formula & symmetry & case & functional & remark & density of states within about 0.4 eV of the Fermi level [states/eV per atom] \\
\hline
TiMoN$_2$ & P3m1, no. 156 & neutral N vacancy (V$_{\mathrm{N}}$) (site 4 of 4), supercell of 32 atoms & PBE & - & 0.543 \\
Ti$_4$AlSi$_3$ & I4/mmm, no. 139 & - & PBEsol & - & 0.625 \\
HfTiSi4 & P-1 & - & PBEsol & - & 0.269 \\
Nb$_3$CN$_2$ & P$\bar{6}$m2, no. 187 & neutral C vacancy (V$_{\mathrm{C}}$), supercell of 24 atoms & PBE & - & 0.334 \\
W$_7$Mo & C2/m, no. 12 & Zr at the W position (Zr$_{\mathrm{W}}$) (site 3 of 4), 1 of 21 replaced & PBEsol & - & 0.469 \\
Pb$_2$Si$_4$C$_5$Ge & Cm, no. 8 & - & LDA & doubtful: the cells may differ in a second way, such as a distortion that only some of them made, so their differences needn't come from the stated change & 0.218 \\
In$_3$Sn & I4/mmm, no. 139 & - & r²SCAN & doubtful & 0.441 \\
NbMoS$_2$Se$_2$ & P$\bar{6}$m2, no. 187 & - & GFN1-xTB (tight binding) & - & 0.529 \\
Ti2PtNiSi4 & Pm & Bi substituting for Si (site 2 of 4), 6.25% Bi & PBE & - & 0.530 \\
Pd$_2$TeSe & P$\bar{6}$m2, no. 187 & - & AM05 & - & 0.530 \\
TaMoS$_3$Se & P3m1, no. 156 & - & r2SCAN+D3(BJ) & doubtful & 0.334 \\
Pt$_2$SSe$_3$ & Pm, no. 6 & neutral S vacancy (V$_{\mathrm{S}}$), supercell of 24 atoms & PBE+D3(BJ) & doubtful: the average over energy may be far from the value at the Fermi level itself, and can even change the other way & 0.293 \\
Zr$_4$GeSb$_7$ & Pm, no. 6 & - & PBEsol & - & 0.301 \\
CuPt-ordered Ga2AsSb & R3m & - & PBEsol & - & 0.043 \\
delta′-dititanium nitride & - & C at the N position (C$_{\mathrm{N}}$), 1 of 10 replaced & PBE & - & 0.503 \\
TaNbC2 & P-6m2 & - & LDA & - & 0.419 \\
hexagonal ReB2 & P63/mmc & Fe substituting for Re, 1 in 8 & r2SCAN+SOC & - & 0.220 \\
TiNbAlC & P$\bar{6}$m2, no. 187 & Ge at the Al position (Ge$_{\mathrm{Al}}$) (next to 6 Al and 6 Ti), 1 of 8 replaced & PBEsol & - & 0.344 \\
silicon carbide (SiC) & P6$_3$/mmc, no. 194 & neutral Si vacancy (V$_{\mathrm{Si}}$), supercell of 36 atoms & PBE & doubtful & 0.250 \\
Hf$_3$WAl$_2$C$_2$ & P3m1, no. 156 & B at the C position (B$_{\mathrm{C}}$) (next to 3 Hf and 3 W), 1 of 8 replaced & PBE & - & 0.348 \\
Ti$_3$Co$_3$GeSi$_2$ & P31m, no. 157 & neutral Ti vacancy (V$_{\mathrm{Ti}}$), supercell of 27 atoms & PBEsol & - & 0.735 \\
SrCu2As2 & I4/mmm & - & PBEsol & - & 0.362 \\
rutile-type iridium oxide & - & neutral B at an interstitial site (B$_{\mathrm{i}}$), supercell of 24 atoms & PBE & - & 0.422 \\
Hf$_2$Ti$_2$AlN$_3$ & P6$_3$/mmc, no. 194 & - & WC & - & 0.280 \\